Computed values

SevenNet-l3i5 (machine-learned potential) gives SnZrTi2O8 [No. 25] (at 3 GPa) an atomic volume of 11 Å³ per atom.

rev-vdW-DF2 predicts that ordered GeS0.25Se0.75 [No. 2] has a total energy with respect to the Pm-ordered phase of -0.653 meV per atom.

LDA gives HfZr2VN4 [Pmm2] (remark: doubtful) an atomic volume of 11 Å³ per atom.

SevenNet-l3i5 (machine-learned potential) predicts that NaEuTl2 [No. 123] has an atomic volume of 30 Å³ per atom.